Computed values

reaction Hf(N(CH3)2)4(NH2)* + H* → Hf(N(CH3)2)3(NH2)* + HN(CH3)2* on Hf/N-terminated HfN(100); optB88-vdW//rev-vdW-DF2 (remark: this method puts whole depositions too far uphill); reaction energy with each species adsorbed separately 0.19 eV
the gas-phase oxidative addition WCp2 + GeH4 → WH(GeH3)Cp2; PW6B95-D3(BJ)//ωB97X-D3(BJ) (remark: the same calculation in ωB97M-V missed its lab check on activation energies; spin-contaminated; strong spin-orbit coupling is left out); enthalpy of the singlet transition state relative to the separated reactants at 298 K 16.3 kJ/mol